We ran r2SCAN meta-GGA on a Si dangling bond (backed by two Si and one Ge, a centre of the Pb family) with As in place of the Si near the interface of SiO2 on Si0.75Ge0.25(001) strained to Si (0.9 Å into the Si0.75Ge0.25 from interface 1) (remark: one site in one model; shallow levels aren't counted) and found that its stable charge across the gap of Si0.75Ge0.25 is 0.00 e.

When Sb on Si's site near the interface of pseudomorphic Si0.75Ge0.25 on Si(001) (2.0 Å into the Si from interface 1, at a site bonded to 4 Si) is calculated with r2SCAN meta-GGA (remark: one site in one model; shallow levels aren't counted), the stable charge across the gap of Si0.75Ge0.25 is 1 e.